First-principles data

Within rev-vdW-DF2, the Al(CH3)3* → Al(CH3)2* + CH3* step on acac-precovered Rh(111) (1.9 acac nm⁻²) (1.57 nm² cell, acac: acetylacetonate) (remark: this method missed its lab check on clean surfaces' barriers; the clean surface's cell may differ in width) is found to have a change in apparent activation energy relative to the clean surface, both measured from the gas phase of 0.35 eV.